DFT results

formula, case, method, remark, result
gaseous RhF4⁻, "triplet, anion of: rhodium tetrafluoride", ωB97X-D3(BJ), -, net atomic charge of rhodium in the Hirshfeld scheme 0.55 e; Hirshfeld partial charge on each fluorine atom -0.39 e; unpaired spin population on rhodium from Hirshfeld analysis 1.65; integrated spin density on each F atom (Hirshfeld partitioning) 0.09
gaseous Rh(dmae)⁻, "quartet, anion of: (2-dimethylaminoethoxo)rhodium", ωB97X-D3(BJ), a ground state's spin is unsure, net atomic charge of rhodium in the Hirshfeld scheme -0.42 e; Hirshfeld charge on the 2-dimethylaminoethoxo ligand -0.57 e; unpaired spin population on rhodium from Hirshfeld analysis 2.71; Hirshfeld spin population on the 2-dimethylaminoethoxo ligand 0.29
gaseous RhOCl, name: chlorooxorhodium, ωB97X-D3(BJ), -, net atomic charge of rhodium in the Hirshfeld scheme 0.53 e; net atomic charge of oxygen in the Hirshfeld scheme -0.25 e; net atomic charge of chlorine in the Hirshfeld scheme -0.27 e; unpaired spin population on rhodium from Hirshfeld analysis 1.29; unpaired spin population on oxygen from Hirshfeld analysis 0.66; unpaired spin population on chlorine from Hirshfeld analysis 0.06
gaseous Rh(allyl)(CO)2⁻, "doublet, anion of: (allyl)dicarbonylrhodium", ωB97X-D3(BJ), -, net atomic charge of rhodium in the Hirshfeld scheme 0.08 e; allyl ligand charge (Hirshfeld) -0.47 e; lowest CO ligand charge (Hirshfeld) -0.31 e; most positive Hirshfeld fragment charge of any coordinated CO -0.30 e; unpaired spin population on rhodium from Hirshfeld analysis 0.24; Hirshfeld spin population on the allyl ligand 0.27
gaseous Rh(dmae)2⁺, "singlet, cation of: bis(2-dimethylaminoethoxo)rhodium", ωB97X-D3(BJ), -, net atomic charge of rhodium in the Hirshfeld scheme 0.52 e; Hirshfeld charge on each 2-dimethylaminoethoxo ligand 0.24 e
gaseous Rh(CO)3(NO)⁻, "doublet, anion of: tricarbonyl(nitrosyl)rhodium", ωB97X-D3(BJ), -, net atomic charge of rhodium in the Hirshfeld scheme 0.06 e; lowest CO ligand charge (Hirshfeld) -0.27 e; most positive Hirshfeld fragment charge of any coordinated CO -0.26 e; Hirshfeld charge on the nitrosyl ligand -0.28 e; unpaired spin population on rhodium from Hirshfeld analysis -0.04; lowest integrated Hirshfeld spin density on a single carbonyl ligand 0.00
gaseous Rh(MeCp)(C2H4)⁻, "doublet, anion of: (ethylene)(methylcyclopentadienyl)rhodium", ωB97X-D3(BJ), -, net atomic charge of rhodium in the Hirshfeld scheme 0.16 e; q_Hirshfeld(MeCp) -0.64 e; Hirshfeld charge on the C2H4 ligand -0.52 e; unpaired spin population on rhodium from Hirshfeld analysis 0.81; Hirshfeld spin on the C₅H₄Me ligand 0.16; Hirshfeld spin population on the ethylene ligand 0.03
gaseous Rh(OH)2, name: dihydroxorhodium, ωB97X-D3(BJ), -, net atomic charge of rhodium in the Hirshfeld scheme 0.49 e; Hirshfeld charge on each OH ligand -0.25 e; unpaired spin population on rhodium from Hirshfeld analysis 2.38; spin population on each coordinated hydroxide from Hirshfeld analysis 0.31
gaseous RhF2(NH2)⁻, "doublet, anion of: amidodifluororhodium", ωB97X-D3(BJ), -, net atomic charge of rhodium in the Hirshfeld scheme 0.21 e; Hirshfeld partial charge on each fluorine atom -0.45 e; Hirshfeld charge of the amido ligand -0.31 e; unpaired spin population on rhodium from Hirshfeld analysis 0.91; integrated spin density on each F atom (Hirshfeld partitioning) 0.06; Hirshfeld N_α − N_β for the amido ligand -0.03
gaseous RhOBr, name: bromooxorhodium, ωB97X-D3(BJ), -, net atomic charge of rhodium in the Hirshfeld scheme 0.49 e; net atomic charge of oxygen in the Hirshfeld scheme -0.25 e; net atomic charge of bromine in the Hirshfeld scheme -0.24 e; unpaired spin population on rhodium from Hirshfeld analysis 1.27; unpaired spin population on oxygen from Hirshfeld analysis 0.68; unpaired spin population on bromine from Hirshfeld analysis 0.04
gaseous Rh(C5Me5)(CO)⁺, "doublet, cation of: carbonyl(pentamethylcyclopentadienyl)rhodium", ωB97X-D3(BJ), -, net atomic charge of rhodium in the Hirshfeld scheme 0.41 e; Hirshfeld charge on the pentamethylcyclopentadienyl ligand 0.52 e; Hirshfeld (stockholder) charge of bound CO 0.07 e; unpaired spin population on rhodium from Hirshfeld analysis 0.58; Hirshfeld spin population on the pentamethylcyclopentadienyl ligand 0.34; Hirshfeld spin population of the CO ligand 0.07
gaseous Rh(EtCp)(C2H4)2⁺, "doublet, cation of: (ethylcyclopentadienyl)bis(ethylene)rhodium", ωB97X-D3(BJ), -, net atomic charge of rhodium in the Hirshfeld scheme 0.42 e; EtCp ligand charge (Hirshfeld) 0.32 e; least positive Hirshfeld charge on one ethylene ligand 0.12 e; most positive Hirshfeld charge on one ethylene ligand 0.14 e; unpaired spin population on rhodium from Hirshfeld analysis 0.51; Hirshfeld spin population on the ethylcyclopentadienyl ligand 0.31
gaseous RhI(CO)3, name: tricarbonyliodorhodium, ωB97X-D3(BJ), -, net atomic charge of rhodium in the Hirshfeld scheme 0.16 e; net atomic charge of iodine in the Hirshfeld scheme -0.24 e; lowest CO ligand charge (Hirshfeld) -0.01 e; most positive Hirshfeld fragment charge of any coordinated CO 0.05 e
gaseous Rh(hfac)(CO)2, name: dicarbonyl(hexafluoroacetylacetonato)rhodium, ωB97X-D3(BJ), -, net atomic charge of rhodium in the Hirshfeld scheme 0.25 e; Hirshfeld charge on the hexafluoroacetylacetonato ligand -0.31 e; Hirshfeld charge q(CO) of each carbonyl ligand 0.03 e
gaseous Rh(MeCp)(CO)⁻, "doublet, anion of: carbonyl(methylcyclopentadienyl)rhodium", ωB97X-D3(BJ), -, net atomic charge of rhodium in the Hirshfeld scheme 0.02 e; q_Hirshfeld(MeCp) -0.61 e; Hirshfeld (stockholder) charge of bound CO -0.41 e; unpaired spin population on rhodium from Hirshfeld analysis 0.76; Hirshfeld spin on the C₅H₄Me ligand 0.14; Hirshfeld spin population of the CO ligand 0.11
gaseous RhCp⁺, "doublet, cation of: (cyclopentadienyl)rhodium", ωB97X-D3(BJ), -, net atomic charge of rhodium in the Hirshfeld scheme 0.63 e; Hirshfeld charge on the Cp ligand 0.37 e; unpaired spin population on rhodium from Hirshfeld analysis 0.76; integrated spin density on the cyclopentadienyl moiety (Hirshfeld partitioning) 0.24
gaseous RhMe3⁻, "doublet, anion of: trimethylrhodium", ωB97X-D3(BJ), -, net atomic charge of rhodium in the Hirshfeld scheme 0.12 e; least positive Hirshfeld charge on one methyl ligand -0.42 e; most positive net charge on a single CH3 ligand from Hirshfeld population analysis -0.29 e; unpaired spin population on rhodium from Hirshfeld analysis 0.83; lowest spin population on any one methyl ligand from Hirshfeld analysis 0.00; maximum Hirshfeld spin population on a single CH3 ligand 0.09
gaseous Rh(acac)(chd), "name: (acetylacetonato)(1,3-cyclohexadiene)rhodium", ωB97X-D3(BJ), -, "net atomic charge of rhodium in the Hirshfeld scheme 0.33 e; Hirshfeld partial charge on the acetylacetonate (acac) group -0.29 e; Hirshfeld charge on the 1,3-cyclohexadiene ligand -0.04 e"
gaseous Rh(allyl)3⁺, "doublet, cation of: tris(allyl)rhodium", ωB97X-D3(BJ), -, net atomic charge of rhodium in the Hirshfeld scheme 0.44 e; least positive Hirshfeld charge on one allyl ligand 0.18 e; most positive Hirshfeld charge on one allyl ligand 0.20 e; unpaired spin population on rhodium from Hirshfeld analysis 0.29; lowest Hirshfeld spin population on one allyl ligand 0.11; highest Hirshfeld spin population on one allyl ligand 0.41
gaseous Rh(CO)(N2)⁻, "singlet, anion of: carbonyl(dinitrogen)rhodium", ωB97X-D3(BJ), -, net atomic charge of rhodium in the Hirshfeld scheme -0.32 e; Hirshfeld (stockholder) charge of bound CO -0.42 e; Hirshfeld charge on the dinitrogen ligand -0.26 e
gaseous Rh(hfac)(cod)⁺, "doublet, cation of: (1,5-cyclooctadiene)(hexafluoroacetylacetonato)rhodium", ωB97X-D3(BJ), -, "net atomic charge of rhodium in the Hirshfeld scheme 0.60 e; Hirshfeld charge on the hexafluoroacetylacetonato ligand -0.13 e; Hirshfeld charge on the 1,5-cyclooctadiene ligand 0.53 e; unpaired spin population on rhodium from Hirshfeld analysis 0.95; Hirshfeld spin population on the hexafluoroacetylacetonato ligand 0.03; Hirshfeld spin population on the 1,5-cyclooctadiene ligand 0.02"
gaseous RhBr(CO)2⁺, "doublet, cation of: bromodicarbonylrhodium", ωB97X-D3(BJ), -, net atomic charge of rhodium in the Hirshfeld scheme 0.56 e; net atomic charge of bromine in the Hirshfeld scheme 0.04 e; lowest CO ligand charge (Hirshfeld) 0.20 e; most positive Hirshfeld fragment charge of any coordinated CO 0.21 e; unpaired spin population on rhodium from Hirshfeld analysis 0.74; unpaired spin population on bromine from Hirshfeld analysis 0.24
gaseous Rh(CO)2(NO)⁺, "doublet, cation of: dicarbonyl(nitrosyl)rhodium", ωB97X-D3(BJ), -, net atomic charge of rhodium in the Hirshfeld scheme 0.44 e; lowest CO ligand charge (Hirshfeld) 0.14 e; most positive Hirshfeld fragment charge of any coordinated CO 0.19 e; Hirshfeld charge on the nitrosyl ligand 0.23 e; unpaired spin population on rhodium from Hirshfeld analysis 0.15; lowest integrated Hirshfeld spin density on a single carbonyl ligand 0.02
gaseous RhF6⁺, "singlet, in loosely held pieces, cation of: rhodium hexafluoride", ωB97X-D3(BJ), -, net atomic charge of rhodium in the Hirshfeld scheme 1.08 e; lowest Hirshfeld partial charge on any F atom -0.11 e; most positive Hirshfeld charge on a single F atom 0.12 e
gaseous RhI3⁺, "doublet, rearranged, cation of: rhodium triiodide", ωB97X-D3(BJ), a ground state's spin is unsure, net atomic charge of rhodium in the Hirshfeld scheme 0.35 e; lowest Hirshfeld partial charge on any I atom 0.15 e; most positive Hirshfeld charge on a single I atom 0.35 e; unpaired spin population on rhodium from Hirshfeld analysis 1.04; lowest Hirshfeld spin population among the iodine atoms -0.02; most positive spin population of an individual iodine atom from Hirshfeld analysis -0.01
gaseous RhF(CO)2⁺, "doublet, cation of: dicarbonylfluororhodium", ωB97X-D3(BJ), -, net atomic charge of rhodium in the Hirshfeld scheme 0.79 e; net atomic charge of fluorine in the Hirshfeld scheme -0.26 e; lowest CO ligand charge (Hirshfeld) 0.20 e; most positive Hirshfeld fragment charge of any coordinated CO 0.27 e; unpaired spin population on rhodium from Hirshfeld analysis 0.95; unpaired spin population on fluorine from Hirshfeld analysis 0.02
gaseous RhI, name: rhodium monoiodide, ωB97X-D3(BJ), -, net atomic charge of rhodium in the Hirshfeld scheme 0.33 e; net atomic charge of iodine in the Hirshfeld scheme -0.33 e; unpaired spin population on rhodium from Hirshfeld analysis 1.94; unpaired spin population on iodine from Hirshfeld analysis 0.06
gaseous RhMeF, name: fluoro(methyl)rhodium, ωB97X-D3(BJ), -, net atomic charge of rhodium in the Hirshfeld scheme 0.46 e; Hirshfeld (stockholder) charge of the coordinated methyl group -0.10 e; net atomic charge of fluorine in the Hirshfeld scheme -0.36 e; unpaired spin population on rhodium from Hirshfeld analysis 0.96; Hirshfeld spin population on the methyl ligand 0.02; unpaired spin population on fluorine from Hirshfeld analysis 0.02
gaseous Rh(NMe2)⁺, "quartet, cation of: (dimethylamido)rhodium", ωB97X-D3(BJ), a ground state's spin is unsure, net atomic charge of rhodium in the Hirshfeld scheme 0.68 e; partial charge of the N(CH₃)₂ ligand by Hirshfeld partitioning 0.32 e; unpaired spin population on rhodium from Hirshfeld analysis 2.06; sum of Hirshfeld atomic spin populations over the dimethylamido ligand 0.94
gaseous Rh(C2H4)2, name: bis(ethylene)rhodium, ωB97X-D3(BJ), -, net atomic charge of rhodium in the Hirshfeld scheme 0.20 e; Hirshfeld charge on each ethylene ligand -0.10 e; unpaired spin population on rhodium from Hirshfeld analysis 0.92; Hirshfeld spin population on each ethylene ligand 0.04
gaseous RhCl, name: rhodium monochloride, ωB97X-D3(BJ), -, net atomic charge of rhodium in the Hirshfeld scheme 0.39 e; net atomic charge of chlorine in the Hirshfeld scheme -0.39 e; unpaired spin population on rhodium from Hirshfeld analysis 1.94; unpaired spin population on chlorine from Hirshfeld analysis 0.06
gaseous RhO3⁻, "triplet, anion of: rhodium trioxide", ωB97X-D3(BJ), -, net atomic charge of rhodium in the Hirshfeld scheme 0.44 e; Hirshfeld partial charge on each oxygen atom -0.48 e; unpaired spin population on rhodium from Hirshfeld analysis 0.87; integrated spin density on each O atom (Hirshfeld partitioning) 0.38